Calculated properties

We ran r²SCAN on the (100) surface of NbPd6Au in P4/mmm (ending in NbPd2Au over 4 Pd) and found that its electron work function is 4.70 eV. We ran r²SCAN+rVV10 on the (0001) surface of La3ZrSb5 in P63/mcm (ending in La3Sb3 over ZrSb2) and found that its electron work function is 3.62 eV. We ran r²SCAN on the Zr3TiN4 (100) surface in Pm-3m (outermost layer ZrTiN2, subsurface Zr2N2) and found that its electron work function is 2.38 eV. We ran r²SCAN on the rhodium orthovanadate (112) surface in Cmcm (outermost layer half a plane of O, subsurface half a plane of O and O) and found that its electron work function is 6.72 eV. We ran r²SCAN+rVV10 on the Sc5Sb4Te (011) surface in Immm (outermost layer half a plane of Te, subsurface Sc) and found that its electron work function is 3.97 eV. When the (100) surface of Ti2MnGa in P4/mmm (ending in half a plane of Ti over MnGa) is calculated with r²SCAN, the electron work function is 3.55 eV. When the Sc6CP2Se3 (001) surface in C2/m (outermost layer P, subsurface Sc) is calculated with r²SCAN, the electron work function is 5.16 eV. When the (10-11) surface of GdNi4B in P6/mmm (ending in Gd over Ni) is calculated with r²SCAN, the electron work function is 3.12 eV. When the YSc (100) surface in Pmma (outermost layer YSc, subsurface YSc) is calculated with r²SCAN, the electron work function is 3.59 eV. We ran r²SCAN on the BaFe2P2 (001) surface in I4/mmm (outermost layer half a plane of Ba, subsurface P) and found that its electron work function is 1.51 eV. We ran r²SCAN on the (10-10) surface of Pd25Ge9 in P-3 (ending in Pd over Pd and Pd4Ge3) and found that its electron work function is 4.72 eV. We ran r²SCAN on the Sc4TiN5 (101) surface in I4/mmm (outermost layer half a plane of Sc, subsurface N, Sc, N, Sc, N and Ti) and found that its electron work function is 2.74 eV. When the BaMg2Si2 (001) surface in I4/mmm (outermost layer half a plane of Ba, subsurface Si) is calculated with r²SCAN, the electron work function is 2.45 eV. We ran r²SCAN on the L12 MnPt3 (110) surface in Pm-3m (outermost layer half a plane of MnPt, subsurface 2 Pt) and found that its electron work function is 4.84 eV. When the NiIrCuGa (111) surface in F-43m (outermost layer half a plane of Ni, subsurface Cu) is calculated with r²SCAN, the electron work function is 4.87 eV. When the MgMnV(PO4)2F2 (01-1) surface in P-1 (outermost layer O, subsurface F) is calculated with r²SCAN, the electron work function is 7.36 eV. When the (101) surface of HoAu4 in I4/m (ending in Au over Au and Ho) is calculated with r²SCAN, the electron work function is 4.73 eV. We ran r²SCAN on the (101) surface of PrRhGe3 in I4mm (ending in Ge over Ge and Rh) and found that its electron work function is 4.74 eV. When the HfTi4Bi4 (310) surface in I4/m (outermost layer Bi, subsurface Ti, Bi and Ti) is calculated with r²SCAN, the electron work function is 4.03 eV. When the (210) surface of Mg2InGa2 in P4/mbm (ending in Ga over Ga and Mg) is calculated with r²SCAN, the electron work function is 3.90 eV. We ran r²SCAN on the (10-11) surface of ScAl3 in R-3m (ending in half a plane of ScAl over Sc) and found that its electron work function is 3.79 eV. We ran r²SCAN on the (100) surface of Th2Ge in I4/mcm (ending in Th over Ge) and found that its electron work function is 2.70 eV. We ran r²SCAN on the Zr5Sb3S (0001) surface in P63/mcm (outermost layer half a plane of Zr2S, subsurface Zr3Sb3) and found that its electron work function is 3.38 eV. When the (-212) surface of Ge7Si25 in P1 (ending in Ge5Si11 over Ge2Si14) is calculated with r²SCAN, the electron work function is 4.93 eV. When the SrPtAuSn2 (001) surface in P4/nmm (outermost layer half a plane of Au, subsurface Sn) is calculated with r²SCAN, the electron work function is 4.47 eV. When the (110) surface of ThFe2Al10 in Cmcm (ending in 2 Al over Al) is calculated with r²SCAN, the electron work function is 4.34 eV. When the YTiRuSi2 (101) surface in I-4m2 (outermost layer Ti, subsurface Si) is calculated with r²SCAN, the electron work function is 3.20 eV. When the (001) surface of Hf3Ge2 in P4/mbm (ending in HfGe2 over 2 Hf) is calculated with r²SCAN, the electron work function is 4.41 eV. We ran r²SCAN+rVV10 on the (001) surface of Sr3Ag4Sb4 in Immm (ending in Sr over 2 Ag) and found that its electron work function is 2.45 eV. We ran r²SCAN on the (101) surface of LaMnIrSi2 in I-4m2 (ending in La over Ir) and found that its electron work function is 2.08 eV. We ran r²SCAN+rVV10 on the GaGeSb (01-11) surface in P-3m1 (outermost layer GaGeSb, subsurface GaGeSb) and found that its electron work function is 4.96 eV. When the tetravanadium heptoxide (134) surface in P-1 (outermost layer 3 O (out of 7 O), subsurface half a plane of V, 4 O (out of 7 O) and 7 O) is calculated with r²SCAN, the electron work function is 4.47 eV.